Computed values

Within B3LYP-D4/C-PCM, the first TS in the Al-Sb bond-breaking reaction of OH⁻(aq) with the AlSb model cluster AlCl2(H2O)-SbH2 (3 further explicit waters, etchant at 1 mol/L, hydrolysis; at this point: Al-Sb breaks) is found to have an Al–Sb distance to the leaving group of 3.469 Å and an imaginary frequency magnitude of 104 cm-1.
An In atom (bonded to 5 O at 2.02 to 2.25 Å) in In-Ga-Zn oxide (amorphous, 1:2:1 metal atomic ratio) (defect-free, quenched sample 6) was studied in HSE06 on r²SCAN geometries (remark: such values missed their lab check, which had only other elements; a learned potential made the glass), where its quadrupole coupling constant C_Q of ¹¹⁵In equals -248 MHz.
The reaction Ga* + iPrOH(g) → Ga(OiPr)* + H* (on O) at a top Ga atom (originally bonded to 3 O) on clean β-Ga2O3(010) (1.37 nm² cell) was studied in r²SCAN+rVV10 (remark: not checked against measurements; a state may be metastable; the surface is metastable, as it has a lower form), where its energy of reaction for ligand uptake equals -3.21 eV.
Within ωB97X-D3(BJ), the gas-phase silylation Sc(acac)3 + SiH4 → Sc(SiH3)(acac)2 + Hacac (Hacac: acetylacetone (enol), acac: acetylacetonate) is found to have a change in entropy from reactants to products at 298 K and 1 bar of 66.0 J/(mol K) and a zero-point energy difference (products minus reactants) of 6.8 kJ/mol.
the decomposition of adsorbed SiClI3 to adsorbed SiI3 and adsorbed Cl on the silicon-terminated (10-11) face of hexagonal MoSi2 was studied in rev-vdW-DF2 (remark: the surface itself rearranges), where its TS Cl···Si distance (bond cleavage) equals 2.52 Å, its transition-state imaginary-mode wavenumber with immobile slab atoms, sign dropped equals 29 cm-1, its net Bader charge of the adsorbate at the transition state equals -0.50 e and its ZPE correction to the forward barrier equals -0.04 eV.
One B atom captured by the Ru monovacancy in Al3Ru2 (I4/mmm, no. 139) (B next to 4 Ru and 1 Al, one Al atom moved from its own site to a site of Ru) was studied in r2SCAN, where its lowest of the three local vibrational mode energies of B (host atoms fixed) equals 62 meV, its energy quantum of the second-highest of the three localised boron vibrations with the host held fixed equals 64 meV and its ħω_max of the three B modes (fixed host) equals 64 meV.
An O atom (neighbours Ga at 1.85 Å (which has 3 O), Zn at 1.91 Å (3 O), Zn at 1.98 Å (4 O); 2.87 Å from the defect) at an O vacancy holding one H (charge 0; as H on metal; the missing O was bonded to 2 Ga and 2 Zn; nearest metals Zn at 1.7 Å, Zn at 2.0 Å, Ga at 2.2 Å, Ga at 2.4 Å and Zn at 3.4 Å) in amorphous InGaZnO4 was studied in LAK on r²SCAN geometries (remark: a learned potential made the glass; this form is never the stable one in HSE06), where its atomic s spin population ρs in the PAW sphere equals 0.006 electrons and its p spin population ρp inside the atom's PAW sphere equals 0.059 electrons.
Within PBEsol, the point defect C(Zn) in zinc-blende ZnTe (neutral) (remark: from a small supercell, whose images affect the defect strongly) is found to have an onsite force constant Φii of the carbon atom along any direction of 6.4 eV/Å².
Within r²SCAN+rVV10//rev-vdW-DF2, the reaction cyclo[CH2CH2CH2CH2CH2CH2CH2CH]* → cyclo[CH2CH2CH2CH2CH2CH2CHCH]* + H* on Pt(111) (remark: not checked against measurements) is found to have a reaction energy for separately adsorbed reactants and products of -0.56 eV.
The recoil ejection of AlF from the surface of rearranged amorphous Al2O3 with OH, then modified by replacing OH with F (3.6 per nm²) (kick along the outward normal to the group AlF as a whole with ligands that it shared with its neighbours, which has 4 Al-O and 1 F-Al bonds to the surface and whose Al lies 2.39 Å below the highest atom, 1.11 nm² cell at 0 K, one trajectory after a recoil of 28.56 eV) was studied in r²SCAN molecular dynamics (remark: a learned potential made the glass), where its normal kinetic energy of AlF at 42.89 fs equals 7.24 eV, its normal kinetic energy of AlF at 51.81 fs equals 5.47 eV, its normal kinetic energy of AlF at 63.55 fs equals 4.11 eV, its normal kinetic energy of AlF at 74.8 fs equals 3.87 eV and its normal kinetic energy of AlF at 87.94 fs equals 3.75 eV.
Within RPBE//rev-vdW-DF2, the reaction (EtCp)* → cyclo[C(CH2CH2)CHCHCHCH]* + H* on Al/Ru-terminated RuAl(110) is found to have a reaction barrier measured from the adsorbed reactant of 0.68 eV.
Within r2SCAN, dissolved Al in RhSi (Pnma) (rich limits set by the pure elements or spontaneous vacancies, ignoring other compounds) (remark: not checked against measurements) is found to have an equilibrium interstitial diffusion activation energy Q in the Rh-rich limit, measured from its lowest-energy site of 3.72 eV and an equilibrium interstitial diffusion activation energy Q in the Si-rich limit, measured from its lowest-energy site of 2.14 eV.
Within r2SCAN, an extra Mn atom in amorphous InGaZnO4 (Fermi level at mid-gap) (remark: not checked against measurements; a learned potential made the glass) is found to have a lowest-energy charge state of 3 e.
The band of the O-C stretch of CH3 bonded to O (mixed with the rock of CH3 bonded to O; the higher in wavenumber of 2 such; one mode per cell) at the reacting site after the step O-H* + Hf(OMe)4 → O-Hf(OMe)3* + MeOH on hydroxylated (-111) surface of monoclinic HfO2 with 2.3 terminal OH/nm² and 2.3 bridging OH/nm² (1.3 nm² cell) was studied in r²SCAN+rVV10 (remark: the product may have lower forms), where its share of the assigned vibration in the band equals 63 %.
Within HSE06, Au on Si's site next to In on Si's site in diamond cubic Si (Fd-3m) (charge +1, spin 1/2, about Cs symmetry, nucleus: Si with 4 Si at 2.35 to 2.36 Å, 3.76 Å from the atom with the most spin) is found to have a local spin population from Voronoi analysis of 0.022 electrons, a s contribution to the site's PAW-sphere spin magnetisation of 0.001 electrons, a p contribution to the site's PAW-sphere spin magnetisation of 0.010 electrons and a d-orbital spin population in the atom's PAW sphere of 0.001 electrons.
Within HSEsol, a V(Si)-H(i) pair in α-quartz silica (in its lowest form at each charge) (remark: the supercell may bias an open shell's anisotropy; depends on the cell's size; not checked against measurements) is found to have a formation energy sensitivity to equibiaxial tensile strain in the (001) plane for the defect with charge 0, ∂E_form/∂ε of -67 meV/%, a rate of change of the formation energy with uniaxial-stress tensile strain along [100], q = 0, lowest value over orientations of -69 meV/% and a dE_f/dε for uniaxial stress ∥ [100] (ε > 0 in tension, q = 0, max. over orientations) of 42 meV/%.